First-principles data

AlIn5N5As (P1, #1), point defect Cd_In (site 3 of 5), 1/10 substitution by r2SCAN+D3(BJ) -> energy of substitution 0.85 eV
Au4ScCa (P4/mmm, #123), point defect Li_Au (next to 5 Au, 4 Ca and 1 Sc), 1/16 substitution by r2SCAN -> energy of substitution 0.42 eV
Ga5InPAs5 (Pm, #6), point defect Al_Ga (site 4 of 5), 1/10 substitution by r2SCAN -> energy of substitution -0.35 eV
RbFeS2 (Immm), Mn substituting for Fe, 1 in 8 by PBEsol -> energy of substitution -0.28 eV
Al3Pt2 (P-3m1, #164), point defect Bi_Pt, 1/12 substitution by AM05 (remark: doubtful: it includes the strain energy of another functional's geometry) -> energy of substitution 5.19 eV
AgSn2Sb (R-3m), Pb substituting for Sn, 1 in 14 by PET-OMAD-S (machine-learned potential) -> energy of substitution 0.13 eV
Cu3Au-type InPt3, point defect Y_In, 1/8 substitution by PBEsol (remark: doubtful) -> energy of substitution -2.46 eV
GaCuZr (P-6m2, #187), point defect Hf_Zr (site 1 of 2), 1/12 substitution by PBEsol -> energy of substitution 0.13 eV
HfTi7C2N2 (Pmm2), Si substituting for C (site 2 of 2), 1 in 8 by r2SCAN -> energy of substitution 2.85 eV
KICl2 (R-3m), Te substituting for I, 1 in 7 by rVV10 (remark: doubtful: it includes the strain energy of another functional's geometry) -> energy of substitution 1.27 eV
mullite-type Fe4Bi2O9, point defect Mg_Bi, 1/4 substitution by PBEsol (remark: not the ground state; doubtful) -> energy of substitution -2.18 eV
TlAuSb (Pna21, #33), point defect In_Tl (site 2 of 2), 1/8 substitution by AM05 (remark: doubtful: it includes the strain energy of another functional's geometry) -> energy of substitution -0.15 eV
In2Ag7Au3 (P2/m, #10), point defect Cd_In, 1/4 substitution by PBEsol -> energy of substitution 0.19 eV
In3GaSe4 (Cm), Zn substituting for In (site 3 of 3), 1 in 12 by r2SCAN+D3(BJ) -> energy of substitution 0.69 eV
NbWV2O8 (Cm), N substituting for O (site 4 of 8), 1 in 24 by r2SCAN -> energy of substitution 2.85 eV
InAsS3 (Pnma), Sb substituting for As, 1 in 8 by SevenNet-0+D3(BJ) (machine-learned potential) -> energy of substitution -0.63 eV
Zn2MgS2Te (Imm2, #44), point defect Ca_Mg, 1/5 substitution by r2SCAN+SOC (remark: doubtful: it includes the strain energy of another functional's geometry) -> energy of substitution -0.74 eV
stannite ZnCu2GeSe4 (I-42m, #121), point defect Ir_Ge, 1/4 substitution by r2SCAN -> energy of substitution 1.74 eV
SrBaGeSe4 (P21/m, #11), point defect In_Ge, 1/4 substitution by r2SCAN (remark: doubtful) -> energy of substitution 0.27 eV
Na3InCl6 (R3), Mg substituting for Na (site 3 of 3), 1 in 9 by PBEsol -> energy of substitution 0.52 eV
Bi2ScLaO6 (R3, #146), point defect N_O (site 2 of 2), 1/24 substitution by PBEsol -> energy of substitution 4.75 eV
TiSi2-type Al2Ru, point defect In_Ru, 1/8 substitution by r2SCAN -> energy of substitution 5.23 eV
In5AlP6 (Pmm2), Ge substituting for In (site 2 of 3), 1 in 10 by SevenNet-0 (machine-learned potential) -> energy of substitution 0.40 eV
Fr2Na3I5 (C2/m), Ca substituting for Na (6-fold site), 1 in 9 by r2SCAN+D3(BJ) (remark: doubtful: it includes the strain energy of another functional's geometry) -> energy of substitution 0.98 eV
Pd5Ba (P6/mmm, #191), point defect La_Ba, 1/6 substitution by r2SCAN+D3(BJ)+SOC (remark: doubtful: it includes the strain energy of another functional's geometry) -> energy of substitution -1.44 eV
Ga2AlAsSe3 (Cm), Sn substituting for Al, 1 in 6 by r2SCAN (remark: doubtful) -> energy of substitution 2.30 eV
ScPd2Cu (P4/mmm), Co substituting for Cu, 1 in 8 by SevenNet-l3i5 (machine-learned potential) -> energy of substitution 0.64 eV
PtCo5Fe6 (P-3m1, #164), point defect Al_Fe (next to 8 Co and 6 Fe), 1/18 substitution by r2SCAN -> energy of substitution -0.76 eV
chalcopyrite AgGaSe2 (I-42d), In substituting for Ga, 1 in 8 by PBEsol -> energy of substitution 0.22 eV
AlZn7Ca2 (P-4m2, #115), point defect La_Ca, 1/8 substitution by r2SCAN -> energy of substitution -0.75 eV
Sn4TiS2Se8 (P3m1, #156), point defect Cl_S (site 2 of 2), 1/6 substitution by r2SCAN+D3(BJ) (remark: doubtful) -> energy of substitution -0.18 eV
Pd2B (Pnnm), Ti substituting for Pd, 1 in 16 by PBEsol -> energy of substitution 0.25 eV